DFT results

Na14Al4O13 in P2_1/c by r2SCAN meta-GGA => average partial charge on sodium by Bader partitioning 0.85 e, average partial charge on aluminum by Bader partitioning 2.53 e, average partial charge on oxygen by Bader partitioning -1.70 e
NdRhSi2 in Cmcm by r2SCAN meta-GGA => average partial charge on neodymium by Bader partitioning 1.57 e, average partial charge on rhodium by Bader partitioning -1.50 e, average partial charge on silicon by Bader partitioning -0.03 e
Ca3AuZn in C2/m by r2SCAN meta-GGA => average partial charge on calcium by Bader partitioning 1.12 e, average partial charge on gold by Bader partitioning -1.98 e, average partial charge on zinc by Bader partitioning -1.39 e
NdAu2In4 in Pnma by r2SCAN meta-GGA => average partial charge on neodymium by Bader partitioning 1.45 e, average partial charge on gold by Bader partitioning -1.25 e, average partial charge on indium by Bader partitioning 0.26 e
Rb2Ag2NpSe4 in C2/m by r2SCAN+rVV10 => average partial charge on rubidium by Bader partitioning 0.80 e, average partial charge on silver by Bader partitioning 0.22 e, average partial charge on neptunium by Bader partitioning 1.89 e, average partial charge on selenium by Bader partitioning -0.98 e
Ba8RhPd2Ag in P2/m by r2SCAN meta-GGA => average partial charge on barium by Bader partitioning 0.88 e, average partial charge on rhodium by Bader partitioning -2.02 e, average partial charge on palladium by Bader partitioning -1.75 e, average partial charge on silver by Bader partitioning -1.52 e
NaV2O4 in C2/c by r2SCAN+U => average partial charge on sodium by Bader partitioning 0.90 e, average partial charge on vanadium by Bader partitioning 2.05 e, average partial charge on oxygen by Bader partitioning -1.25 e
VCuGe2 in P4/nmm by r2SCAN meta-GGA => average partial charge on vanadium by Bader partitioning 0.99 e, average partial charge on copper by Bader partitioning -0.10 e, average partial charge on germanium by Bader partitioning -0.44 e
La8MgHf4O20 in Pm by r2SCAN meta-GGA => average partial charge on lanthanum by Bader partitioning 2.14 e, average partial charge on magnesium by Bader partitioning 0.88 e, average partial charge on hafnium by Bader partitioning 2.51 e, average partial charge on oxygen by Bader partitioning -1.40 e
zincblende copper(I) bromide by r2SCAN meta-GGA => average partial charge on copper by Bader partitioning 0.53 e, average partial charge on bromine by Bader partitioning -0.53 e
Mn3O5(OH) in Cm by r2SCAN+U => average partial charge on manganese by Bader partitioning 1.98 e, average partial charge on oxygen by Bader partitioning -1.10 e, average partial charge on hydrogen by Bader partitioning 0.64 e
C9H8BrIOSe in P2_1 by r2SCAN+rVV10 => average partial charge on carbon by Bader partitioning -0.03 e, average partial charge on hydrogen by Bader partitioning 0.14 e, average partial charge on oxygen by Bader partitioning -1.19 e, average partial charge on selenium by Bader partitioning 0.36 e, average partial charge on iodine by Bader partitioning 0.09 e, average partial charge on bromine by Bader partitioning -0.10 e
KOsTeO6 in P312 by r2SCAN meta-GGA => average partial charge on potassium by Bader partitioning 0.90 e, average partial charge on osmium by Bader partitioning 2.36 e, average partial charge on tellurium by Bader partitioning 3.30 e, average partial charge on oxygen by Bader partitioning -1.09 e
C26H26S2 in P-1 by r2SCAN+rVV10 => average partial charge on carbon by Bader partitioning -0.02 e, average partial charge on hydrogen by Bader partitioning 0.01 e, average partial charge on sulfur by Bader partitioning 0.16 e
Bi3OTe3 in P6_3/m by r2SCAN+rVV10 => average partial charge on bismuth by Bader partitioning 0.99 e, average partial charge on oxygen by Bader partitioning -1.20 e, average partial charge on tellurium by Bader partitioning -0.59 e
ZrPtCuSi2 in I-4m2 by r2SCAN meta-GGA => average partial charge on zirconium by Bader partitioning 1.64 e, average partial charge on platinum by Bader partitioning -1.79 e, average partial charge on copper by Bader partitioning -0.02 e, average partial charge on silicon by Bader partitioning 0.09 e